Computed values

| Compound | Space group | Case | Method | Remark | Result |
|---|---|---|---|---|---|
| hydroxylated monoclinic ZrO₂(1̄11) with 4.5 bridging OH nm⁻² | - | reaction MoCl5 → MoCl4* + Cl* at a full inhibitor layer of acetylacetone (enol) (bound by Hacac + OH* → C5H7O2* + H2O; 3.0 per nm²), 1.33 nm² cell | optB88-vdW//r²SCAN+rVV10 | not checked against measurements; an unconfirmed saddle; the adsorbed precursor is ionized, so this holds only at about one per cell | activation energy from the adsorbed state 1.13 eV |
| AlSb | No. 216 | γ-line for a rigid shift of 1/2[11̄0] on the (111) plane, in the shuffle set, with 2×10²⁰ free electrons per cm³ | PBEsol on r²SCAN geometries | not checked against measurements | unstable stacking energy, atoms relaxed only perpendicular to the fault plane 767 mJ/m² |